First-principles data

FeAl₂Co₃ (P-3m1, No. 164)
functional: DFT-PBE
remark: doubtful: it includes the strain energy of another functional's geometry
CoFe–CoAl mixing energy (Pm-3m endmembers as reference): -6.222 meV per atom

Hg2AsI (R3m)
functional: DFT (LDA)
electronic DOS in a window of about ±0.2 eV centered on the Fermi energy: 0.101 states/eV per atom

w-AlN, germanium at the nitrogen position, under +2.4% of biaxial strain in the (0001) plane, 1 in 24
functional: PBEsol+D3
remark: doubtful: it includes the strain energy of another functional's geometry
energy of substitution: 8.13 eV

(10-10)-oriented Ga₄PtRhLi₂ surface (R-3m, No. 166), 6.3 Å film
functional: DFT-PBE
vacuum work function: 4.10 eV

(11-20)-oriented CuPt-ordered AlGaAs₂ surface, 4.0 Å film
functional: MS2
conduction band minimum below the vacuum level: 3.70 eV

MoWO₂S₂ (P-6m2, No. 187), neutral tungsten vacancy, 24-atom cell
functional: PBE+D3(BJ)
electronic DOS in a window of about ±0.4 eV centered on the Fermi energy: 0.339 states/eV per atom

CaC2-I (I4/mmm), (110) surface, 13.5 Å film
functional: DFT-r2SCAN
conduction band minimum below the vacuum level: 3.38 eV

Cd2SnO4 (Pbam), (010) surface, 14.9 Å film
functional: SevenNet-0 (machine-learned potential)
γ_surf: 0.75 J/m2